First-principles data

formula	space group	theory	result
Ge1 Ni6 V1	P4/mmm	r2SCAN	colour parameter L* 86; a* -1; b* 4; C* (CIELAB color) 4
La2 Rh6 Sb1	C2/m	r2SCAN	lanthanum electric field gradient (Vzz) 3.25 ×10²¹ V/m²; La-site field-gradient asymmetry parameter 0.75; La quadrupolar coupling constant CQ (absolute value) 16.2 MHz; position of the highest-frequency peak in the lanthanum NQR spectrum 3.26 MHz; antimony electric field gradient (Vzz) -7.78 ×10²¹ V/m²; Sb-site field-gradient asymmetry parameter 0.17
Ni1 Sn2 Ta6	P-62m	r2SCAN	cell volume per atom 18.0 Å³ per atom
As6 Ba3 Th2 Zr1	C2/m	r2SCAN+rVV10	n(Ba 5p) per atom summed over filled states 6.0; DOS-weighted average of E − E_VBM over occupied Ba 5p states -13.04 eV; n(Th 6d) per atom summed over filled states 2.5; n(Th 5f) per atom summed over filled states 0.5; DOS-weighted average of E − E_VBM over occupied Th 5f states -1.06 eV; n(Zr 4d) per atom summed over filled states 2.6